Computed values

## calcite-type CrBO<sub>3</sub>
r2SCAN+U results
specific heat c<sub>v</sub> at 298 K: 0.659 kJ/(kg K)

## Y<sub>6</sub>SeO<sub>12</sub> (R-3)
r2SCAN meta-GGA results
specific heat c<sub>v</sub> at 298 K: 0.457 kJ/(kg K)

## Cu<sub>2</sub>BaSiSeS<sub>3</sub> (P1)
r2SCAN meta-GGA results
specific heat c<sub>v</sub> at 298 K: 0.385 kJ/(kg K)

## Sr4Fe4O11 (Cmmm)
r2SCAN+U results
specific heat c<sub>v</sub> at 298 K: 0.516 kJ/(kg K)

## K3Cu2O4 (Cmcm)
r2SCAN meta-GGA results
specific heat c<sub>v</sub> at 298 K: 0.611 kJ/(kg K)

## SiTeS (P2<sub>1</sub>/c)
r2SCAN+rVV10 results
specific heat c<sub>v</sub> at 298 K: 0.345 kJ/(kg K)

## K₂CuTaSe₄ (Fddd, orthorhombic)
r2SCAN+rVV10 results
specific heat c<sub>v</sub> at 298 K: 0.299 kJ/(kg K)

## PrZr₃F₁₅ (R3m, rhombohedral)
r2SCAN meta-GGA results
specific heat c<sub>v</sub> at 298 K: 0.571 kJ/(kg K)

## MnSrLi<sub>3</sub>N<sub>3</sub> (R-3)
r2SCAN meta-GGA results
specific heat c<sub>v</sub> at 298 K: 0.722 kJ/(kg K)

## Cd3ZnSe4 (P-43m)
r2SCAN+rVV10 results
specific heat c<sub>v</sub> at 298 K: 0.267 kJ/(kg K)

## ZrCuTlSe<sub>3</sub> (Cmcm)
r2SCAN meta-GGA results
specific heat c<sub>v</sub> at 298 K: 0.242 kJ/(kg K)

## CrMoF6 (R-3)
r2SCAN+U results
specific heat c<sub>v</sub> at 298 K: 0.616 kJ/(kg K)